We ran r2SCAN+D3(BJ) on TaMo2SeS5 (Cm) and found that its average distance d_avg from Se to the 3 nearest atoms is 2.519 Å and its average distance d_avg from S to the 3 nearest atoms is 2.425 Å.

When monoclinic Cd4Sn2Se3S5 (Pm) is calculated with HSE, the average distance d_avg from Se to the 3 nearest atoms is 2.617 Å and the average distance d_avg from S to the 3 nearest atoms is 2.507 Å.